With r2SCAN+rVV10, we obtain for hexafluorobutadiene adsorbed on fluorinated bixbyite In2O3(111), with 3.4 bridging F per nm² (adsorbed as the whole molecule, 0.56 per square nanometre) (remark: not checked against measurements; electrons probably enter the slab's conduction band, so it's sensitive to the cell and method; a lower structure may have been missed; a bond of the surface opens) an adsorption energy E$_{ads}$ (negative = exothermic) of -1.89 eV.
Calculations on CH$_3$ on PF$_3$-precovered Rh(111) (3.0 PF$_3$/nm²) (surface cell area 1.01 nm²) with optB88-vdW//rev-vdW-DF2 (remark: the same calculation in rev-vdW-DF2 missed its lab check on clean surfaces) yield an E$_{ads}$ (negative if bound) of -2.00 eV and a ΔΔE_ads vs. clean surface (positive = weaker binding) of 0.00 eV.
With optB88-vdW//rev-vdW-DF2, we obtain for N$_2$H$_4$* on Ir(211) with C5H5 preadsorbed at 1.6 nm⁻² (surface cell area 1.82 nm²) (remark: the same calculation in rev-vdW-DF2 missed its lab check on clean surfaces) an E$_{ads}$ (negative if bound) of -1.57 eV.
With optB88-vdW//rev-vdW-DF2, we obtain for NH3 adsorbed on Mo(110) precovered with 1.1 PhMe per nm² (1.75 nm² cell) (remark: the same calculation in rev-vdW-DF2 missed its lab check on clean surfaces) an E$_{ads}$ (negative if bound) of -0.94 eV.
Calculations on adsorbed CH$_3$ on Ru(10$\bar{1}$5) bearing 0.6 preadsorbed 4-isopropyltoluene (p-cymene) molecules per nm² (1.69 nm² cell, cymene: p-cymene) with r2SCAN+rVV10//rev-vdW-DF2 (remark: the same calculation in rev-vdW-DF2 missed its lab check on clean surfaces; the search may have missed a lower arrangement of the layer) yield an E$_{ads}$ (negative if bound) of -2.57 eV.
Calculations on Si$_2$H$_6$ on silicon-terminated tetragonal WSi$_2$(112) with a pre-existing CH$_3$ coverage of 4.8 per nm² (surface cell area 1.24 nm²) with r2SCAN+rVV10//rev-vdW-DF2 (remark: the same calculation in rev-vdW-DF2 missed its lab check on clean surfaces) yield an E$_{ads}$ (negative if bound) of -0.26 eV and a ΔΔE_ads vs. clean surface (positive = weaker binding) of 0.12 eV.
With RPBE//rev-vdW-DF2, we obtain for HCl adsorbed on Al/Cu-terminated η2-CuAl(001) (axes b < c < a) (remark: the same calculation in rev-vdW-DF2 missed its lab check) an E$_{ads}$ (negative if bound) of 0.02 eV.
Calculations on WF6 adsorbed on GaAs(100)-(2×2), ending in As-S pairs (coverage 0.78 per nm², intact) with RPBE-D3//r2SCAN+rVV10 (remark: not checked against measurements; the gap nearly closes, so it's sensitive to the cell and method) yield an adsorption energy E$_{ads}$ (negative = exothermic) of -0.42 eV.
Calculations on atomic I on the (100) facet of CoSi terminated by both Co and Si, precovered with 3.4 CO per square nanometre (surface cell area 1.17 nm²) with rev-vdW-DF2 (remark: this method missed its lab check on clean surfaces) yield an E$_{ads}$ (negative if bound) of -2.77 eV and a ΔΔE_ads vs. clean surface (positive = weaker binding) of -0.07 eV.
Calculations on Si2H6 adsorbed on Si-terminated Mo3Si(110) precovered with 3.0 CO per nm² (1.35 nm² cell) with RPBE//rev-vdW-DF2 (remark: the same calculation in rev-vdW-DF2 missed its lab check on clean surfaces; an adsorbate has partly split) yield an E$_{ads}$ (negative if bound) of -0.73 eV and a ΔΔE_ads vs. clean surface (positive = weaker binding) of 0.09 eV.
With ωB97M-V//r2SCAN+rVV10, we obtain for BCl$_3$ on hydroxyl-covered α-Al$_2$O$_3$ (0001) with μ1-OH and bridging OH densities of 5.1 and 5.1 nm⁻², respectively (adsorbed as the whole molecule, 0.73 per square nanometre) (remark: not checked against measurements; at best metastable, as a reacted form is lower in r2SCAN+rVV10) an adsorption energy E$_{ads}$ (negative = exothermic) of -1.42 eV.
Calculations on GaN(0001) with OH on three of every four top Ga atoms and H$_2$O on the fourth, with adsorbed NF$_3$ (adsorbed as the whole molecule, 0.95 per square nanometre) with rev-vdW-DF2//r2SCAN+rVV10 (remark: not checked against measurements; the slab has an unscreened polarization field; the surface is metastable, as it has a lower form; at best metastable, as a reacted form is lower in r2SCAN+rVV10) yield an adsorption energy E$_{ads}$ (negative = exothermic) of -0.16 eV.
Calculations on CH3CH(CH3)OH adsorbed on Si/Ti-terminated Ti5Si3(0001) with rev-vdW-DF2 (remark: this method missed its lab check; the program warned about an electronic state) yield an E$_{ads}$ (negative if bound) of -1.21 eV and a formation energy taking CH$_4$(g), H$_2$O(g) and H$_2$(g) as reference states of 0.92 eV.
Calculations on acetylacetone (enol) adsorbed on bare amorphous HfO2 (adsorbed as the whole molecule, 0.84 per square nanometre) with ωB97M-V//r2SCAN+rVV10 (remark: not checked against measurements; one small patch, and a learned potential made the glass; at best metastable, as a reacted form is lower in r2SCAN+rVV10) yield an adsorption energy E$_{ads}$ (negative = exothermic) of -2.64 eV.
Calculations on Si3H8 adsorbed on Si-terminated NiSi2(111) precovered with 15.6 Ni per nm² (1.15 nm² cell) with optB88-vdW//rev-vdW-DF2 (remark: the same calculation in rev-vdW-DF2 missed its lab check on clean surfaces; an adsorbate has partly split; it may split as it lands) yield an E$_{ads}$ (negative if bound) of -2.87 eV.
Calculations on W(NtBu)2(NMe2)2 adsorbed on hydroxylated wurtzite ZnO(0001), with 5.6 bridging OH per nm² (adsorbed as the whole molecule, 0.69 per square nanometre) with RPBE-D3//r2SCAN+rVV10 (remark: not checked against measurements; the slab has an unscreened polarization field; a bond of the surface opens) yield an adsorption energy E$_{ads}$ (negative = exothermic) of -2.67 eV.